Computed values

1. amorphous InGaZnO4 of low density (5.53 g/cm³), Zn atom (neighbours O at 1.97, 1.98, 2.16 and 2.33 Å; H at 1.68 Å; nearest metal Zn at 2.85 Å; 1.68 Å from the defect) at interstitial H (charge -1; as H on metal; nearest metals Zn at 1.7 Å, Zn at 1.9 Å, Zn at 2.1 Å, Ga at 2.7 Å and Zn at 2.7 Å): HSE06 on r2SCAN geometries (remark: such values missed their lab check; a learned potential made the glass; usually not the lowest form at this charge) quadrupole coupling C_Q of ⁶⁷Zn 15.4 MHz, field-gradient asymmetry η 0.68
2. F_O in amorphous In-Zn oxide (In:Zn = 1:1): HISS (remark: a learned potential made the glass; not checked against measurements) standard deviation over sites of the reaction energy of filling the O vacancy (from ½F2, charge +2 when empty and +1 when filled, Fermi level at the conduction band minimum) 0.39 eV
3. the gas-phase dissociative ionization e⁻ + Zr(NH2)2(NMe2)2 → Zr(NH2)2(NMe2) + NMe2⁺ + 2 e⁻: ωB97M-V//ωB97X-D3(BJ) (remark: not checked against measurements; a ground state's spin is unsure; the ion is taken intact, though it has a lower isomer) thermochemical threshold energy at 0 K 12.55 eV
4. one N atom replacing one Si atom 4.6 Å under the Si-terminated (111) face of NiSi$_2$, nitrogen relaxes away from the ideal site: r2SCAN+rVV10 on rescaled rev-vdW-DF2 geometries (remark: the same calculation in rev-vdW-DF2 missed its lab check on pure metals) substitution energy (N taken from gaseous NH3 minus 3/2 H2, Si returned to solid Si) 3.33 eV
5. the gas-phase dissociative electron attachment e⁻ + ReH4 → ReH3 + H⁻: r2SCAN-D4//ωB97X-D3(BJ) (remark: not checked against measurements; a ground state's spin is unsure) thermochemical threshold energy at 0 K 2.18 eV
6. the second intermediate in the aqueous cleavage of the B-N bond of B(OH)2-NHSiH3 (a cluster model of SiBN) by water, 3 further explicit waters, in pure water, associative path; at this point: adduct: ωB97M-V/SMD//B3LYP-D4 B-N Wiberg bond order (bond to the leaving group) 0.58, intrinsic atomic orbital charge on the central B 0.87 e, intrinsic atomic orbital charge on the leaving N -0.86 e
7. ferroelectric orthorhombic (Pca2_1) HfO$_2$(001) sandwiched between RuAl(110) electrodes under short-circuit conditions, t = 8 cation planes, RuAl (CsCl type) strained to film, abrupt, single-domain, P relative to Fm-3m fluorite, planes numbered along +P: r2SCAN+rVV10 (remark: not checked against measurements) density of states at the Fermi level in cation plane 1 0.062 per eV per cation, density of states at the Fermi level in cation plane 2 0.0028 per eV per cation, density of states at the Fermi level in cation plane 3 0.00019 per eV per cation, density of states at the Fermi level in cation plane 4 1.7e-05 per eV per cation, density of states at the Fermi level in cation plane 5 4.6e-05 per eV per cation, density of states at the Fermi level in cation plane 6 0.00055 per eV per cation
8. cubic AlRh (Pm$\bar{3}$m), free-standing 0.84 nm thick (110) film, 4 monolayers, 300 K, transport along [001]: DFT-r2SCAN (remark: not checked against measurements) ballistic conductance per width 7.72 G₀/nm, ballistic conductance per cross-sectional area 0.710 ×10¹⁵ S/m², ratio to the bulk's ballistic conductance per area 1.51, ratio to the bulk's conductivity (at the same constant relaxation time) 1.18
9. antipolar orthorhombic (Pbca) HfO2 with Al on 12.5% of the cation sites and compensating vacancies on 3.12% of the O sites, with the dopants filling adjacent cation planes in turn, normal to the polar phase's c axis, supercell of Hf$_{28}$Al$_4$O$_{62}$, σ$_{ij}$ = 0 for all components: HSE06 on r2SCAN+rVV10 geometries (remark: not checked against measurements) highest filled level relative to the polar Pca21 phase's (aligned at the anions) 0.01 eV, lowest empty level relative to the polar Pca21 phase's (aligned at the anions) 0.09 eV
10. one Cr atom on free-standing monolayer h-BN with a four-atom hole (one N and its three neighbours) whose 6 rim atoms are replaced by O, where it lands, in a periodic sheet of 68 atoms: HSE06+rVV10 on r2SCAN+rVV10 geometries highest filled level relative to the vacuum (on the atom's side) -3.24 eV, lowest empty level relative to the vacuum (on the atom's side) -1.53 eV
11. V_O–H complex near the a-HfO$_2$/a-InGaZn$_4$O$_7$ interface, a-HfO$_2$ side of interface 1, d = 5.4 Å: DFT-HSE06 (remark: one site in one model) net spin moment (charge state +1) 0.00 μB, length of the H atom's shortest bond, to Hf (charge state +1) 2.115 Å, intrinsic atomic orbital (IAO) charge of the H atom (charge state +1) -0.35 e
12. low-cristobalite SiO$_2$ (101) facet carrying trimethylsilyloxy groups at 2.4/nm² and OH at 2.4/nm², O atom (in O4Ru; bonded to Ru; accepting an H bond from O; one of 2 alike) of reacted RuO4 (turned into CH3O4Ru (with CH3 from the slab, on Si)), at a coverage of 0.61/nm²: r2SCAN ΔSCF on r2SCAN+rVV10 geometries (remark: its lab check passed, but had no case like this; one of several forms of this termination; other products may be lower; less sure, as electrons probably drifted into a level that the hole pulls down) core-level O 1s binding energy (from the vacuum level of the adsorbate-free surface, calibrated to one measured line) 536.83 eV, core-level O 1s binding-energy shift (relative to the substrate's own line) -0.44 eV, final-state (screening) part of the O 1s shift (relative to the substrate's own line) -2.07 eV
13. gaseous RuOBr2, name: dibromooxoruthenium: B2GP-PLYP-D3(BJ)//ωB97X-D3(BJ) (remark: not checked against measurements; a ground state's spin is unsure) vertical electron affinity 2.45 eV, adiabatic electron affinity 2.79 eV
14. the reactant complex of the gas-phase silylation IrCl3 + Si2H6 → Ir(SiH3)Cl2 + SiH3Cl, triplet: ωB97M-V//ωB97X-D3(BJ) (remark: not checked against measurements; strong spin-orbit coupling is left out) enthalpy at 298 K relative to the separated reactants -124.6 kJ/mol
15. amidinate ligand loss Al(Me-amd)(C$_2$H$_5$)$_2$* → Al(C$_2$H$_5$)$_2$* + Me-amd* on mixed Al/Ni-terminated NiAl(110), Me-amd: N,N'-dimethylacetamidinate: harmonic transition-state theory on rev-vdW-DF2 (remark: this method missed its lab check on barriers) log10 of the forward rate constant in s⁻¹ (200 °C) 9.6, log10 of the forward rate constant in s⁻¹ (300 °C) 10.3, log10 of the forward rate constant in s⁻¹ (400 °C) 10.7, log10 of the backward rate constant in s⁻¹ (300 °C, per site at unit coverages) 8.6, log10 of the reaction probability per collision from the gas (300 °C) 0.0
16. a free-standing (-101) film of 4 cation layers cut from monoclinic (P21/c) ZrO2, bare: r2SCAN+rVV10 (remark: not checked against measurements; the film left that phase as it relaxed, and what it became depends on the search) mean bond length in cation layer 1 (counted from the surface, mean of both faces) 2.058 Å, mean bond length in cation layer 2 (counted from the surface, mean of both faces) 2.170 Å
17. amorphous In-Ga oxide (In:Ga = 2:1), In atom (bonded to 4 O; to 5 O without the defect; 3.05 Å from the defect) at interstitial H (charge -1; as a hydroxyl; nearest metals Ga at 2.4 Å, In at 2.5 Å, Ga at 2.6 Å, In at 2.6 Å and In at 2.7 Å): DFT-r2SCAN (remark: not checked against measurements; a learned potential made the glass; metals trap two of the electrons, and in HSE06 such forms are almost never as stable as charge +1; without the cell's charged background, about 0.2 eV higher per unit of positive charge; with the core hole its sign may differ) initial-state In 1s binding-energy shift (relative to its element's mean in the defect-free film) 0.46 eV, initial-state In 1s binding-energy shift (relative to the same atom without the defect) 0.19 eV
18. monoclinic HfO2 (P21/c), F on O's site, on the O site with 3 Hf neighbours at a mean 2.08 Å, net spin 1 μB at charge 0 and 0 μB at charge -1: DD-r2SCAN (remark: a lower electronic state was found; the host also self-traps holes; such values missed their lab check) vertical emission energy if radiative (hole capture at charge -1) 5.36 eV
19. reaction Ir(acac)(CO)2* → Ir(acac)(CO)* + CO* on Al/Ir-terminated IrAl(110), acac: acetylacetonate: harmonic transition-state theory on RPBE//rev-vdW-DF2 log10 of the forward rate constant in s⁻¹ (200 °C) 8.6, log10 of the forward rate constant in s⁻¹ (300 °C) 9.4, log10 of the forward rate constant in s⁻¹ (400 °C) 10.0, log10 of the backward rate constant in s⁻¹ (300 °C, per site at unit coverages) 9.8, log10 of the reaction probability per collision from the gas (300 °C) -1.8
20. Si$_{0.5}$Ge$_{0.5}$(100)-2×1 with 1 ML of H (one on every dimer atom), N atom (bonded to 3 C; one of 2 alike) of intact adsorbed 1,3-dimethylimidazol-2-ylidene, at a coverage of 0.82/nm²: r2SCAN on r2SCAN+rVV10 geometries (remark: one random arrangement of the alloy; at best metastable, as a reacted form is lower; a bond of the surface opens) Bader charge of N (ground state) -1.32 e
21. a-InGaZnO (In:Ga:Zn = 1:2:1), O atom (bonded to 1 In and 2 Ga at 1.85 to 2.19 Å), pristine, quenched model 2: r2SCAN with semicore states (remark: such values missed their lab check; a learned potential made the glass) quadrupole coupling C_Q of ¹⁷O 4.54 MHz
22. gaseous AlMe(tBu), name: (tert-butyl)(methyl)aluminium: PBE0-D3(BJ)//ωB97X-D3(BJ) adiabatic ionization energy 6.04 eV
23. F⁻-induced Si–N bond scission in Si(OH)$_3$-N(SiH$_3$)$_2$ (a cluster representing silicon nitride) in water, with 3 extra explicit water molecules and 1 M etchant, via an associative route: PBE0-D3(BJ)/SMD//B3LYP-D4 (remark: this method missed its lab check; in ωB97M-V/SMD it lies below a neighboring minimum, so is no barrier from that side) Gibbs energy of the third transition state relative to the separated reactants (Si-N breaks and H transfer, 25 °C) 78.7 kJ/mol
24. gaseous InMe3(CO), name: carbonyltrimethylindium: ωB97M-V without VV10//ωB97X-D3(BJ) (remark: not checked against measurements) mean static electronic polarizability 13.7 Å³
25. dissociation of adsorbed CH$_3$CHC into adsorbed CH$_2$CHC and an adsorbed H atom on Ni-terminated δ-Ni$_2$Si(100) (axes b < a < c): r2SCAN+rVV10//rev-vdW-DF2 (remark: not checked against measurements) reaction energy (each species adsorbed separately) 0.20 eV
26. gaseous AlH(OEt), name: ethoxohydridoaluminium: ωB97M-V without VV10//ωB97X-D3(BJ) dipole moment 1.30 D
27. bare Ru(0001) surface, AlCl3 adsorbed, 1.01 nm² periodic slab model: RPBE//r2SCAN+rVV10 (remark: not checked against measurements) molecular adsorption energy (negative if bound) -1.11 eV
28. amorphous hydrogenated silicon carbonitride (a-SiCN:H) containing 39 at.% hydrogen (Si$_{36}$N$_{22}$C$_{28}$H$_{54}$ model), reaction Si-N + CH3OH → Si-OCH3 + H-N of one molecule with one Si-N bond, search over bonds of this kind, lowest result: rev-vdW-DF2 on r2SCAN+rVV10 geometries (remark: the same calculation in r2SCAN+rVV10 missed its lab check on reaction energies; the glass is a bond-switching model) reaction energy (from the free gas and the empty glass, negative if favourable) -1.60 eV
29. cubic CeO$_2$ (Fm$\bar{3}$m), cleavage on the (111) plane, C1 (fluorite) structure, split across an interplanar gap of 1.57 Å, exposing oxygen on each side: DFT-r2SCAN (remark: not checked against measurements) relaxed work of separation (both faces together, in the 1×1 cell) 1.716 J/m², rigid work of separation (both faces together, unrelaxed) 1.734 J/m², peak traction (in rigid separation) 14.7 GPa, opening at the peak traction 0.41 Å, rigid work of separation per broken bond 0.28 eV
30. transition state of the gas-phase reaction Al(CH3CH(CH3)O)(CH3)2 + SiH(OSiH3)3 → Al(Si(OSiH3)3)(CH3)2 + CH3CH(CH3)OH, singlet path, step 1 of 2; second reactant: a molecular model of a hydride; surface modeled: silica: ωB97X-D3(BJ) (remark: another of the model's groups binds in the highest saddle, which may lie too low) magnitude of the imaginary frequency 464 cm-1, Al-O distance (additional bond between the two reactants) 1.88 Å, Al-O Mayer bond order (additional bond between the two reactants) 0.60, total Hirshfeld charge on the first reactant's atoms 0.09 e
31. amorphous InZnO_x (In/Zn = 1/3), Zn atom (bonded to 4 O; 3.78 Å from the defect) at interstitial H (charge -1; as H on metal; nearest metals Zn at 1.7 Å, Zn at 1.7 Å, Zn at 2.6 Å, Zn at 2.6 Å and Zn at 2.7 Å): DFT-r2SCAN (remark: not checked against measurements; a learned potential made the glass; usually not the lowest form at this charge; without the cell's charged background, about 0.2 eV higher per unit of positive charge; with the core hole its sign may differ) initial-state Zn 1s binding-energy shift (relative to its element's mean in the defect-free film) -0.33 eV, initial-state Zn 1s binding-energy shift (relative to the same atom without the defect) -0.07 eV
32. Mo atom occupying an W site in amorphous WN, avg. over sites: RPBE on r2SCAN geometries (remark: not checked against measurements; a learned potential made the glass; sites were chosen for an easy hop of the host's atom) binding energy to a neighbouring W vacancy (positive if they attract) -0.16 eV, barrier to hop into a neighbouring W vacancy 1.05 eV, activation energy of the vacancy hop relative to W's own (barrier difference less binding) 0.04 eV